beta-silicon nitride, O-C pair (O_N–C_Si), charge -2, spin 1/2, on the N site with 3 Si at a mean 1.74 Å, about C1 symmetry, nucleus: C with 2 N at 1.45 to 1.46 Å and 1 Si at 1.95 Å, part of the defect and with the most spin
functional: hybrid DFT (HSE06)
principal ¹³C hyperfine value (smallest in size): 99.5 MHz
principal ¹³C hyperfine value (middle in size): 100 MHz
principal ¹³C hyperfine value (largest in size): 330 MHz
core-polarization part of the isotropic ¹³C hyperfine coupling: -88.9 MHz

gaseous Si(NC4H8)(OMe)3, NC4H8: pyrrolidino
functional: PBE0-D3(BJ)
Si-N distance (centre to ligand): 1.694 Å
shortest Si-O distance (centre to ligand): 1.627 Å
longest Si-O distance (centre to ligand): 1.637 Å
intrinsic atomic orbital charge on the central Si: 1.74 e
Bader charge on the central Si: 3.24 e

clean Ir(111), surface Ir atom (bonded to 9 Ir, and to Co of the adsorbate; level with the adsorbate-free surface's top heavy atom) beside the adsorbed product of the step CoCp(CO)2 → Co(C5H5)(CO)* + CO*, surface coverage 0.98 nm⁻²
functional: r2SCAN+rVV10
remark: the product may have lower forms
shortest bond length Ir-Ir: 2.67 Å
longest bond length Ir-Ir: 2.76 Å
bond length Ir-Co (to the adsorbate): 2.46 Å

SiICH₂CHCH₂ on Si-terminated CoSi₂(111)
functional: rev-vdW-DF2
Si-I bond length within the adsorbate: 2.51 Å

gas-phase dissociative ionization e⁻ + GaMe(OH)2 → Ga(OH)2 + CH3⁺ + 2 e⁻
functional: PBE0-D3(BJ)//ωB97X-D3(BJ)
remark: not checked against measurements
thermochemical threshold energy at 0 K: 13.13 eV

the reaction Al(CH3CH(CH2)CH3)2(iPr-amd)* → Al(CH3CH(CH2)CH3)(iPr-amd)* + CH3CH(CH2)CH3* on Al/Ni-terminated NiAl(110), iPr-amd: N,N'-diisopropylacetamidinate
functional: RPBE//rev-vdW-DF2
energy of the transition state relative to the gas-phase reactant: 1.90 eV

Mo(110) with 5.4 Cl per nm² on its terrace, etch step *MoOCl + *Cl → MoOCl2(g) (the Mo is an adatom, and takes Cl from the terrace), 1.12 nm² cell
functional: rev-vdW-DF2//r2SCAN+rVV10
remark: not checked against measurements
activation barrier: 0.25 eV
reverse barrier (from the adsorbed products): 0.10 eV

short-circuited metal-insulator-metal stack (metal: Ir(111), insulator: wurtzite AlN(0001)), 8 cation planes thick, fcc Ir strained to fit the film, abrupt single-domain model, at the interface that the polarization points toward
functional: r2SCAN+rVV10
remark: not checked against measurements
areal density of contacts from the film's Al to the electrode's Ir: 28.0 per nm²
shortest length of contacts from the film's Al to the electrode's Ir: 2.52 Å
mean length of contacts from the film's Al to the electrode's Ir: 2.82 Å

a Si dangling bond (backed by two N and one O) with Sb in place of the Si near the interface of SiO2 on Si3N4, 0.7 Å into the amorphous Si3N4 from interface 2
functional: hybrid DFT (HSE06)
remark: one site in one model; this method missed its lab check
isotropic Sb-121 hyperfine coupling of the atom with the most spin (charge state -1): 52.6 MHz

Ge(001)-(2×1):H surface, apart from the reacting sites, reaction SiH4(g) → SiH3* + H* (dissociative adsorption) at the two atoms of one dimer (bare Ge and bare Ge), 2.56 nm² simulation cell
functional: r2SCAN+rVV10
remark: this method missed its lab check on barriers
activation barrier (from the adsorbed state): 0.53 eV
transition-state energy (relative to the separated reactants): 0.20 eV
reverse barrier: 1.89 eV
overall barrier (largest rise from any state to a later one): 0.53 eV

polar orthorhombic (Pca21) Hf₀.₅Zr₀.₅O₂ with Ti on 9.38% of the cation sites, at zero stress, one Zr₁₅Hf₁₄Ti₃O₆₄ SQS realization, spatially uniform switching, roles of polar and spacer layers exchanged
functional: HSE06 on r2SCAN+rVV10 geometries
remark: another path to the same state is lower
computed band gap (at the transition state): 5.14 eV

SrTiO₃ crystallized in a perovskite lattice, (001) thin film with in-plane lattice fixed to that of LaNiO₃, I4cm structure, pseudocubic frame with a ≤ b
functional: DFT (PBEsol)
remark: the same calculation in r2SCAN+rVV10 missed its lab check; the cell is polar, so this may be a frozen ferroelectric's response; r2SCAN+rVV10 missed a lab check of how strain shifts anatase's soft mode; omits the quantum motion that keeps real SrTiO3 non-polar
soft-mode frequency along a: 100 cm-1
soft-mode frequency along b: 100 cm-1
soft-mode frequency along c: 148 cm-1
soft-mode share of the ionic permittivity along a: 0.13
soft-mode share of the ionic permittivity along b: 0.13
soft-mode share of the ionic permittivity along c: 0.35

aqueous-phase association [VO(OH)₃] + C₂H₄O₂ ⇌ [VO(C₂H₃O₂)(OH)₂(H₂O)], ligand, in any protonation state: acetate
functional: ωB97M-V/C-PCM//B3LYP-D4 with no outer waters
remark: not checked against measurements, and ωB97M-V/SMD's mean absolute error on binding constants is 8.1 log units
log10 of the equilibrium constant at 25 °C: -2.8

amorphous multicomponent oxide with In, Ga and Zn cations in a mole ratio of 5:1:6, In atom (neighbours O at 2.01, 2.08, 2.18, 2.23 and 2.24 Å; nearest metal Zn at 2.93 Å; 5.02 Å from the defect) at an O vacancy (charge +1; the missing O was bonded to 1 In, 1 Ga and 2 Zn; nearest metals Zn at 1.8 Å, Zn at 1.8 Å, In at 2.6 Å, Ga at 2.9 Å and Zn at 3.5 Å)
functional: LAK on r2SCAN geometries
remark: a learned potential made the glass; it may ionize in a larger cell; this form is never the stable one in HSE06
net s spin on the atom (in its PAW sphere): 0.003 electrons
net p spin on the atom (in its PAW sphere): 0.002 electrons
net d spin on the atom (in its PAW sphere): 0.001 electrons

hexagonal vanadium disilicide
functional: DFT (PBEsol)
remark: not checked against measurements
electron-phonon coupling constant λ: 0.376
transport electron-phonon coupling constant λ_tr (along a): 0.377
transport electron-phonon coupling constant λ_tr (along c): 0.404
logarithmic average phonon energy ω_log: 33.3 meV

CrOCl⁻ + O dissociation channel of electron attachment to an isolated CrO₂Cl molecule
functional: r2SCAN-D4//ωB97X-D3(BJ)
remark: not checked against measurements; the double hybrid and the other functionals disagree
thermochemical threshold energy at 0 K: 3.28 eV